First-principles data

the Σ13 coincidence site lattice (510)[001] symmetric tilt boundary in body-centred cubic Nb was studied in DFT-r2SCAN (remark: not checked against measurements), where its ideal work of separation equals 3.84 J m⁻².

A Cu-on-Ti substitution in anatase titania (charge -1, spin 1, about D2d symmetry, nucleus: Ti with 6 O at 1.90 to 2.01 Å, 3.01 Å from the atom with the most spin, mean of 4 alike) was studied in DD-PBE0 on HSE06 geometries (remark: not checked against measurements), where its e²qQ/h of ⁴⁷Ti equals -6.78 MHz.

Within DFT-r2SCAN, a complex of a B-on-Si substitution and a S-on-O substitution in quartz (silicon dioxide) [P3₂21, trigonal] (charge -1, C1 symmetry, local vibrational mode: the 2nd highest of 2, in a phonon gap) (remark: its lab check passed, but had no case like this; may lie within the host's longitudinal optical band) is found to have a Δω_harm (¹¹B→¹⁰B at defect B) of 22.3 cm⁻¹.

F atom transfer from adsorbed SiF₂ to the Si-terminated (112) surface of tetragonal MoSi₂, leaving SiF* was studied in r2SCAN+rVV10//rev-vdW-DF2 (remark: not checked against measurements; the surface itself rearranges), where its reaction energy for separately adsorbed reactants and products equals -0.14 eV.

The reaction H* + H* → H2(g) (recombinative desorption) at neighbouring atoms of two dimers in one row (Si-H and Si-H) on otherwise clean Si(001)-(2×1) with one subsurface P atom directly below the reaction site (lateral cell area of 2.36 nm²) was studied in transition-state theory on RPBE//r2SCAN+rVV10 (remark: r2SCAN+rVV10 missed its lab check on barriers; a bare dimer is flat rather than buckled in some state; its electronic state is in doubt), where its decadic logarithm of the kinetic constant for passing over the barrier, k in s⁻¹, at 400 °C equals -4.0, its decadic logarithm of the kinetic constant for passing over the barrier, k in s⁻¹, at 600 °C equals 0.0, its decadic logarithm of the kinetic constant for passing over the barrier, k in s⁻¹, at 800 °C equals 2.6 and its decadic logarithm of the kinetic constant for passing over the barrier, k in s⁻¹, at 1000 °C equals 4.3.

Within ωB97M-V//ωB97X-D3(BJ), gaseous TiCl3(NH3)⁻ (anion of: amminetrichlorotitanium) is found to have a spin multiplicity of the ground state of 3.

Within r2SCAN ΔSCF on r2SCAN+rVV10 geometries, an N atom (bonded to H and 2 C, and to Cu of the surface) of intact adsorbed HNMe2 on pristine Cu(111) (adsorbed at an areal density of 1.14/nm²) (remark: not checked against measurements) is found to have a core-level N 1s binding-energy shift (relative to N bonded to H and 2 C in gaseous HNMe2, after adding the adsorbate-free surface's work function) of -0.16 eV, an initial-state part of the N 1s shift (relative to N bonded to H and 2 C in gaseous HNMe2, after adding the adsorbate-free surface's work function) of 2.70 eV and a final-state (screening) part of the N 1s shift (relative to N bonded to H and 2 C in gaseous HNMe2, after adding the adsorbate-free surface's work function) of -2.86 eV.

Within PBEsol (partly with r2SCAN force constants) + T-matrix and Boltzmann transport, a Mn-on-Al substitution in w-aluminium nitride (1×10^20 uncharged defects per cm³, each with 4 unpaired electrons) (remark: the same calculation in r2SCAN missed its lab check; leaves out scattering by the defect's spin or reorientation; sensitive to a small gap between the defect's levels) is found to have a mode-averaged phonon-defect scattering rate at 2 THz with only the interatomic force constants (IFCs) perturbed of 2.0 ns⁻¹, a mode-averaged phonon-defect scattering rate at 3 THz with only the interatomic force constants (IFCs) perturbed of 12 ns⁻¹, a mode-averaged phonon-defect scattering rate at 4 THz with only the interatomic force constants (IFCs) perturbed of 51 ns⁻¹, a mode-averaged phonon-defect scattering rate at 6 THz with only the interatomic force constants (IFCs) perturbed of 140 ns⁻¹, a mode-averaged phonon-defect scattering rate at 8 THz with only the interatomic force constants (IFCs) perturbed of 80 ns⁻¹ and a mode-averaged phonon-defect scattering rate at 12 THz with only the interatomic force constants (IFCs) perturbed of 49 ns⁻¹.

gaseous NiPr2 (name: diisopropylaminyl radical) was studied in ωB97X-D3(BJ), where its integrated spin density per CH group (Hirshfeld partitioning) equals 0.05 and its unpaired spin population on nitrogen from Hirshfeld analysis equals 0.75.

Within DFT-r2SCAN, LiTaO3 [R3c] (LiNbO3-type structure, in hydrostatic tension) is found to have a strain energy at 6% mean linear strain of 93.9 meV per atom and a strain energy at 8% mean linear strain of 140.2 meV per atom.

Within rev-vdW-DF2 on r2SCAN+rVV10 geometries, one triplet O2 molecule in Si₂N₂O (amorphous) (remark: not checked against measurements; a learned potential made the glass; the search can miss sites where the gas takes an electron or reacts) is found to have an E_sol (most stable site, vs. free gas, < 0 if bound, median of 5 cells) of 0.10 eV.

the reactant complex of the gas-phase abstraction Cu(iPr-amd) + OH → Cu(CH3CH(CH3)NC(CH2)NCH(CH3)CH3) + H2O (doublet; iPr-amd: N,N'-diisopropylacetamidinate) was studied in r2SCAN-D4//ωB97X-D3(BJ) (remark: not checked against measurements), where its ΔH(298 K) relative to separated reactants equals -324.8 kJ/mol.

Within RPBE, Al/Al(111), single adatom at a B-type step with alternating Al and In edge atoms (remark: the same calculation in r2SCAN+rVV10 missed its lab check on metal adatoms; the adatom is metastable, as it's lower once it enters or rearranges the surface; the added element's arrangement is assumed) is found to have an adatom adsorption energy at the lower step edge, referenced to the isolated atom (negative if bound) of -2.781 eV.

Ge–Si bond cleavage by aqueous HF₂⁻ in Ge(OSiH₃)₃-SiH₃ (a cluster model of SiGe beneath its native oxide) (explicit solvation by 3 further H2O, 1 mol dm⁻³ etchant, associative mechanism as an alternative to the lowest route found) was studied in ωB97M-V/SMD//B3LYP-D4 (remark: this method missed its lab check; ωB97M-V's barriers for Ge and SiGe are far above those from measured etch rates), where its effective activation Gibbs energy at 25 °C (maximum rise above the lowest preceding minimum, reactants included) equals 168.4 kJ/mol.

Within transition-state theory on r2SCAN+rVV10, the reaction N-H* + Ru(EtCp)(dmpd) → N-Ru(EtCp)* + Hdmpd (Ru(EtCp)(dmpd) = (2,4-dimethylpentadienyl)(ethylcyclopentadienyl)ruthenium) at a full inhibitor layer of acetylacetone (enol) (bound by Hacac + NH2* → C5H7O2* + NH3; 3.4 per nm²) on NH₂/NH-terminated amorphous Si₃N₄ (4.3 NH₂/nm², 4.3 NH/nm²) (1.16 nm² slab cell, gas phase at 10 Pa) (remark: not checked against measurements; from a constrained structure, not a true saddle; its edge-sharing tetrahedra may be unusually reactive; one patch of a glass that a learned potential made; other bonds change too; the final products' energy is unknown; the slab has a lower form; with estimated vibrations) is found to have a lg(r_net / s⁻¹) per site, competing pathways excluded, T = 150 °C of -65.3, a lg(r_net / s⁻¹) per site, competing pathways excluded, T = 250 °C of -53.0 and a lg(r_net / s⁻¹) per site, competing pathways excluded, T = 350 °C of -44.6.

gaseous Ti(NCO)4⁻ (doublet, anion of: tetrakis(isocyanato)titanium) was studied in ωB97X-D3(BJ), where its distance from the titanium centre to a ligand nitrogen atom equals 1.980 Å, its smallest ∠(N–Ti–N) equals 104 deg and its max. bond angle N-Ti-N equals 113 deg.

the reaction CH3O* + NH3* → CH3OH* + NH2* on N-terminated ε-TaN(10-11) was studied in harmonic transition-state theory on optB88-vdW//rev-vdW-DF2 (remark: the same calculation in rev-vdW-DF2 missed its lab check on barriers), where its log10 of the forward rate constant in s⁻¹ at 200 °C, per site at unit coverages equals -1.0, its log10 of the forward rate constant in s⁻¹ at 300 °C, per site at unit coverages equals 1.3, its log10 of the forward rate constant in s⁻¹ at 400 °C, per site at unit coverages equals 2.9 and its log10 of the backward rate constant in site⁻¹ s⁻¹ at 300 °C and unit coverages equals 6.4.

the gas-phase dissociative electron attachment e⁻ + Te(OEt)2 → Te(OEt) + OEt⁻ was studied in CCSD(T)//ωB97X-D3(BJ) (remark: not checked against measurements), where its thermodynamic energy threshold E_thr at 0 K equals 0.82 eV.

Within r2SCAN + SOC + Boltzmann transport with a constant relaxation time, AgMo₆Te₆ [C2/m, monoclinic] (crystal structure from r²SCAN, cell edges b, c, a in order of increasing length) (remark: the same calculation in r2SCAN missed its lab check on Hall coefficients for a constant mean free path; without dispersion, so weakly bound layers or chains may lie too far apart; the mean Hall coefficient's sign depends on the scattering that is assumed; so anisotropic that a polycrystal's value can lie far from the mean) is found to have an ordinary Hall coefficient R0 in the weak-field limit at 295 K, averaged over directions (negative for electron-like carriers) of -3.75 ×10⁻¹⁰ m³/C.

An O atom (neighbours Zn at 1.93 Å (which has 5 O), Zn at 1.96 Å (4 O), Zn at 2.13 Å (4 O), In at 2.36 Å (6 O)) in a-InGaZnO₄ (defect-free, melt-quenched sample 8, broadened by 1 eV, energy scale aligned to the experimental peak of ZnO) was studied in r2SCAN with half a core hole (remark: not checked against measurements; a learned potential made the glass), where its O K-edge XAS peak cross-section (1st of 3 peaks) equals 1.22 Mb, its X-ray absorption cross-section σ at the 2nd of 3 O K-edge peaks equals 0.81 Mb and its absolute height of the 3rd of 3 oxygen K-edge absorption peaks equals 0.67 Mb.

Within r2SCAN+rVV10 on rescaled rev-vdW-DF2 geometries, substitutional Zn at a site 3.0 Å below the Ru(101̄0) surface (remark: the same calculation in rev-vdW-DF2 missed its lab check on pure metals) is found to have an energy to replace one ruthenium atom with zinc using the elemental solids as reservoirs of 0.54 eV and an impurity segregation energy, E(this site) − E(same site type 4.6 Å deep) of 0.10 eV.

the gas-phase dissociative electron attachment e⁻ + ZnMe(iBu) → Zn(iBu) + CH3⁻ was studied in PBE0-D3(BJ)//ωB97X-D3(BJ) (remark: not checked against measurements), where its thermodynamic energy threshold E_thr at 0 K equals 3.06 eV.

Within DFT-PBEsol, polar orthorhombic (Pca21) HfO2 with Sn on 3.12% of the cation sites (stress-free, one quasi-random Hf31SnO64 cell, uniform polarization reversal through the tetragonal structure) (remark: not checked against measurements) is found to have a polarization switching barrier of 76.9 meV per formula unit, an energy of the switched state relative to the initial state, with the dopant sites unchanged of 0.0 meV per formula unit and a Psp (half the switching charge along c) of 53.7 μC cm⁻².

Within LAK on r2SCAN geometries, an O atom (bonded to 3 In and 1 Zn; 3.95 Å from the defect) at interstitial H (charge +1; as a hydroxyl; nearest metals Zn at 2.2 Å, In at 2.5 Å, In at 2.6 Å, In at 2.7 Å and In at 2.9 Å) in amorphous In-Ga-Zn oxide (In:Ga:Zn = 10:1:1) (remark: such values missed their lab check; a learned potential made the glass) is found to have a ¹⁷O quadrupolar coupling constant C_Q of 1.82 MHz.

An N atom (bonded to 2 C, and to Mo of the surface) of intact adsorbed pyridine on pristine Mo(110) (adsorbed at an areal density of 0.89/nm²) was studied in RPBE ΔSCF on r2SCAN+rVV10 geometries (remark: its lab check passed, but had no case like this), where its binding energy of the N 1s photoemission line (zero at the Fermi level, calibrated using one measured line) equals 398.04 eV.

Within transition-state theory on optB88-vdW//r2SCAN+rVV10, the reaction [C4H9S]* + Ru(dmbd)(CO)3 → [C4H9S]Ru(dmbd)(CO)2* + CO (Ru(dmbd)(CO)3 = tricarbonyl(2,3-dimethylbutadiene)ruthenium) at a full inhibitor layer of butanethiol (bound by BuSH → C4H9S* + ½ H2; 5.6 per nm²), less one molecule per cell, on pristine TiN(100) (1.78 nm² slab cell, gas phase at 10 Pa) (remark: not checked against measurements; from a constrained structure, not a true saddle; its electronic state is in doubt; the reference layer relaxed to a lower form; with estimated vibrations) is found to have an Arrhenius activation energy at 250 °C, relative to the adsorbed state of 2.70 eV and a log10 of the surface reaction rate constant relative to the adsorbed state, k in s⁻¹, T = 250 °C of -14.9.

Within ωB97M-V//ωB97X-D3(BJ), the fragmentation [GaH]⁺ → [Ga]⁺ + H (gas phase) (remark: not checked against measurements) is found to have a 0 K dissociation energy of 0.26 eV.

the reaction Ti(CH3CH(CH3)O)* → Ti(CH3C(CH3)O)* + H* on Al-terminated γ-TiAl(110) was studied in RPBE//rev-vdW-DF2 (remark: this method puts whole depositions too far uphill; may include the slab's own magnetism), where its reaction energy for separately adsorbed reactants and products equals 0.33 eV.

Within r2SCAN+rVV10, the ligand transfer F* + SiCl2(CH3)2 → Cl* + SiFCl(CH3)2, which hands Cl to the added Al atom (originally bonded to 5 F) on α-AlF₃(011̄2) with one extra AlF₃ formula unit (A = 1.92 nm² per surface cell) is found to have a qTS(Al) of the reacting atom (Bader) of 2.63 e, a qTS(F) of the reacting atom (Bader) of -0.91 e, a qTS(Si) of the reacting atom (Bader) of 2.95 e and a qTS(Cl) of the reacting atom (Bader) of -0.75 e.

Within DFT-HSE06, a Mg-on-Al substitution in Al₇BN₈ [Cm, monoclinic] (chemically ordered alloy, 4b site, 4 N neighbors, mean bond length 1.90 Å) (remark: the host's gap may be too narrow; not checked against measurements) is found to have a (2+/+) charge transition level above the VBM of 1.07 eV, a (2+/+) charge transition level below the CBM of 3.99 eV, a (+/-) charge transition level above the VBM of 1.14 eV and a (+/-) charge transition level below the CBM of 3.92 eV.

An O atom (bonded to 3 In and 1 Ga at 1.84 to 2.36 Å) in amorphous indium-gallium oxide (1:1 In:Ga) (pristine structure from quench run 2) was studied in DFT-r2SCAN (remark: such values missed their lab check; a learned potential made the glass), where its ¹⁷O quadrupolar coupling constant C_Q equals 2.70 MHz and its EFG asymmetry parameter η equals 0.66.

polar orthorhombic (Pca2_1) HfO₂, Ce on 12.5% of cation sites, dopants filling adjacent cation planes in turn, planes normal to the polar phase's c axis (Hf₂₈Ce₄O₆₄ cell at zero stress, coherent polarization reversal in which polar layers become spacers and vice versa) was studied in r2SCAN+rVV10 (remark: another path to the same state is lower), where its V/N_cation at the transition state equals 36.22 Å3 and its theoretical band-gap energy (at the transition state) equals 2.39 eV.